SnSiO₄ (#4) by DFT-PBE → calculated smallest direct gap 2.994 eV
SiC (#194) by rSCAN → calculated smallest direct gap 1.155 eV; vs measured: SiC (3C, F-43m): smallest direct gap = 6.0 eV (298 K)
AlB₅N₆ (#156), -2% axial strain in the [11̄00] direction by HSE06@PBE → calculated smallest direct gap 5.900 eV
Sb₂Se₂Te, 2D form by HSE06@PBE → calculated smallest direct gap 1.235 eV